At the PBEsol ΔSCF on r2SCAN+rVV10 geometries level, a Cl atom (in Cl3Mo; bonded to Mo; accepting an H bond from O; one of 3 alike) of the adsorbed product of the step O-H* + O-MoCl4* → (O)2MoCl3* + HCl (earlier: MoCl5 binds at O-H and loses Cl as HCl) on SiO$_{2}$ (amorphous, 4.1 surface OH per nm²) (surface coverage 0.69 nm⁻²) (remark: not checked against measurements; one small patch, and a learned potential made the glass; the surface is metastable, as it has a lower form; the product may have lower forms) shows a Cl 2p3/2 core-level shift (CLS) from the line of Cl bound to H in gas-phase HCl of -2.51 eV.
According to all-electron r2SCAN ΔSCF on r2SCAN+rVV10 geometries, a Cl atom (bonded to In; one of 3 alike) of gaseous indium trichloride (InCl3) (one molecule in free space) (remark: its lab check passed, but lacked some of these elements) has a Cl 2p3/2 core-level shift (CLS) from the line of Cl bound to H in gas-phase HCl of -1.43 eV.
According to PBEsol ΔSCF on r2SCAN+rVV10 geometries, a Cl atom (bonded to Nb; Cl-Nb 2.44 Å) of intact adsorbed NbCl5 on clean α-Al$_{2}$O$_{3}$(0001) (surface coverage 0.73 nm⁻²) (remark: not checked against measurements; at best metastable, as a reacted form is lower; less sure, as electrons probably drifted into a level that the hole pulls down) has a core-level Cl 2p3/2 binding-energy shift relative to Cl bonded to Nb in gaseous NbCl$_{5}$, a mean over 5 such atoms of -2.92 eV.
At the RPBE ΔSCF on r2SCAN+rVV10 geometries level, a Cl atom (bonded to P; one of 3 alike) of intact adsorbed PCl3 on pristine C54 TiSi$_{2}$(001) (surface coverage 0.64 nm⁻²) (remark: not checked against measurements; the thin slab distorts; the surface is metastable, as it has a lower form; at best metastable, as a reacted form is lower) shows a BE(Cl 2p3/2) + Φ(adsorbate-free surface) − BE(Cl 2p3/2, Cl bonded to P in PCl$_{3}$ gas) of -3.41 eV.
According to r2SCAN ΔSCF on r2SCAN+rVV10 geometries, a Cl atom (bonded to Zr, and to Co of the surface; one of 2 alike) of intact adsorbed ZrCl4 on bare Co(0001) (coverage 1.19 per nm²) (remark: not checked against measurements) has a BE(Cl 2p3/2) + Φ(adsorbate-free surface) − BE(Cl 2p3/2, Cl bonded to Zr in ZrCl$_{4}$ gas) of -2.51 eV, a Cl 2p3/2 BE shift, initial-state part (adsorbate-free surface WF added, reference: Cl bonded to Zr in gas-phase ZrCl$_{4}$) of -0.06 eV and a Cl 2p3/2 BE shift due to final-state effects, referenced to Cl bound to Zr in ZrCl$_{4}$ vapor (WF of the adsorbate-free surface added to the BE) of -2.45 eV.
According to r2SCAN ΔSCF on r2SCAN+rVV10 geometries, a Cl atom (bonded to 3 Ir of the surface) of reacted MoOCl4 (split into Cl3MoO (on Ir and O) and Cl (on Ir)) on Ir(111) slab with a p(2×2) array of O adatoms in threefold fcc positions (¼ monolayer) (surface coverage 0.98 nm⁻²) (remark: not checked against measurements; other products may be lower) has a BE(Cl 2p3/2) + Φ(adsorbate-free surface) − BE(Cl 2p3/2, Cl bonded to Mo in MoOCl$_{4}$ gas) of -1.57 eV, a Cl 2p3/2 BE shift, initial-state part (adsorbate-free surface WF added, reference: Cl bonded to Mo in gas-phase MoOCl$_{4}$) of 1.28 eV and a Cl 2p3/2 BE shift due to final-state effects, referenced to Cl bound to Mo in MoOCl$_{4}$ vapor (WF of the adsorbate-free surface added to the BE) of -2.85 eV.
At the HSE06 ΔSCF on r2SCAN+rVV10 geometries level, a Cl atom (in Cl5Si2; bonded to Si; Cl-Si 2.07 Å; one of 4 alike) of reacted Si2Cl6 (split into Cl5Si2 (on Ge) and Cl (on Si)) on pristine Si$_{0.5}$Ge$_{0.5}$(100) with buckled dimers in a p(2×2) arrangement (surface coverage 0.82 nm⁻²) (remark: not checked against measurements; one random arrangement of the alloy; other products may be lower) shows a Cl 2p3/2 core-level shift (CLS) from the line of Cl bound to Si in gas-phase Si$_{2}$Cl$_{6}$ of -1.76 eV.
According to HSE06 ΔSCF on r2SCAN+rVV10 geometries, a Cl atom (bonded to 3 Zr of the surface) of the adsorbed product of the step SiCl3* → SiCl2* + Cl* (earlier: Si2Cl6 dissociates at its bond to SiCl3; SiCl3 = trichlorosilyl) on bare ($\bar{1}$11) surface of monoclinic ZrO$_{2}$ (surface coverage 0.75 nm⁻²) (remark: not checked against measurements; the product may have lower forms) has a Cl 2p3/2 core-level shift (CLS) from the line of Cl bound to Si in gas-phase Si$_{2}$Cl$_{6}$ of -2.16 eV.
According to HSE06 ΔSCF on r2SCAN+rVV10 geometries, a Cl atom (bonded to In, and to Hf of the surface; one of 2 alike) of intact adsorbed InCl3 on monoclinic HfO$_{2}$($\bar{1}$11) hydroxylated to 2.3 bridged and 2.3 terminal OH groups/nm² (surface coverage 0.76 nm⁻²) (remark: not checked against measurements) has a Cl 2p3/2 core-level shift (CLS) from the line of Cl bound to In in gas-phase InCl$_{3}$ of -2.17 eV.
According to HSE06 ΔSCF on r2SCAN+rVV10 geometries, a Cl atom (in ClMoO2; bonded to Mo) of reacted MoO2Cl2 (split into ClMoO2 (on O and Y) and Cl (on Y)) on Y$_{2}$O$_{3}$(111) (bixbyite, fluorinated, bridging F at 3.1 nm⁻²) (surface coverage 0.52 nm⁻²) (remark: not checked against measurements; other products may be lower) has a Cl 2p3/2 core-level shift (CLS) from the line of Cl bound to Mo in gas-phase MoO$_{2}$Cl$_{2}$ of -1.63 eV.
According to PBEsol ΔSCF on r2SCAN+rVV10 geometries, a Cl atom (bonded to Al) of intact adsorbed AlCl3 on clean W(110) surface (surface coverage 0.88 nm⁻²) (remark: not checked against measurements; at best metastable, as a reacted form is lower; a charge-transfer final state, so the main line may lie higher) has a BE(Cl 2p3/2) + Φ(adsorbate-free surface) − BE(Cl 2p3/2, Cl bonded to Al in AlCl$_{3}$ gas) of -2.96 eV.
According to r2SCAN ΔSCF on r2SCAN+rVV10 geometries, a Cl atom (bonded to Zn of the surface) of reacted SiH2Cl2 (split into ClH2Si (on O) and Cl (on Zn)) on hydroxylated wurtzite ZnO(0001), with 5.6 bridging OH per nm² (coverage 0.92 per nm²) (remark: not checked against measurements; the slab has an unscreened polarization field; other products may be lower) has a Cl 2p3/2 core-level shift (CLS) from the line of Cl bound to Si in gas-phase SiH$_{2}$Cl$_{2}$ of -4.93 eV, a Cl 2p3/2 BE shift, initial-state part (reference: Cl bonded to Si in gas-phase SiH$_{2}$Cl$_{2}$) of -2.93 eV and a final-state effect on the Cl 2p3/2 core-electron binding energy shift from Cl bonded to Si in gaseous SiH$_{2}$Cl$_{2}$ of -2.00 eV.
At the r2SCAN ΔSCF on r2SCAN+rVV10 geometries level, a Cl atom (bonded to Al) of intact adsorbed AlMe2Cl on Si(100)-(2×1), with one F on each dimer atom (coverage 0.85 per nm²) (remark: not checked against measurements; at best metastable, as a reacted form is lower) shows a gas-phase-referenced Cl 2p3/2 CLS (Me2AlCl, Cl bonded to Al) of -0.98 eV, an initial-state part of the Cl 2p3/2 shift (relative to Cl bonded to Al in gaseous AlMe2Cl) of 1.02 eV and a final-state (screening) part of the Cl 2p3/2 shift (relative to Cl bonded to Al in gaseous AlMe2Cl) of -2.00 eV.
At the HSE06 ΔSCF on r2SCAN+rVV10 geometries level, a Cl atom (in Cl3Ti; bonded to Ti; Cl-Ti 2.21 Å) of the adsorbed product of the step TiCl4 → TiCl3* + Cl* on pristine MgO (100) facet (surface coverage 0.71 nm⁻²) (remark: not checked against measurements; the product may have lower forms) shows a Cl 2p3/2 core-level shift (CLS) from the line of Cl bound to Ti in gas-phase TiCl$_{4}$ of -2.75 eV.
At the PBEsol ΔSCF on r2SCAN+rVV10 geometries level, a Cl atom (bonded to W, and to Rh of the surface; one of 2 alike) of intact adsorbed WCl6 on clean Rh(111) surface (surface coverage 1.01 nm⁻²) (remark: not checked against measurements; at best metastable, as a reacted form is lower) shows a BE(Cl 2p3/2) + Φ(adsorbate-free surface) − BE(Cl 2p3/2, Cl bonded to W in WCl$_{6}$ gas) of -1.79 eV.
According to r2SCAN ΔSCF on r2SCAN+rVV10 geometries, a Cl atom (in CH3Cl2Si; bonded to Si, and to Ti of the surface; one of 2 alike) of reacted SiMeCl3 (split into CH3Cl2Si (on Ti) and Cl (on Ti)) on bare TiN(100) (coverage 0.86 per nm²) (remark: not checked against measurements; other products may be lower) has a core-level Cl 2p3/2 binding-energy shift (relative to Cl bonded to Si in gaseous SiMeCl3, after adding the adsorbate-free surface's work function) of -3.74 eV, an initial-state part of the Cl 2p3/2 shift (relative to Cl bonded to Si in gaseous SiMeCl3, after adding the adsorbate-free surface's work function) of -1.38 eV and a final-state (screening) part of the Cl 2p3/2 shift (relative to Cl bonded to Si in gaseous SiMeCl3, after adding the adsorbate-free surface's work function) of -2.36 eV.